Computed values

Task: estimate the RPA@r2SCAN result for MgZn₂F₆ (magnesium zinc fluoride) (No. 162) (remark: doubtful: it includes the strain energy of another functional's geometry).
Answer: formation energy -2.95 eV per atom

Q: What does GGA-PBEsol give for NbPt₂Ni intermetallic (No. 139)?
A: The volume is 14.3 Å³ per atom.

Q: What does optB88-vdW give for CuTa₂Sb₃ (copper tantalum antimonide) (No. 115)?
A: The bulk modulus is 125 GPa.

Task: estimate the GGA-PBEsol result for WV3O8 (Cmmm).
Answer: volume 10.1 Å³ per atom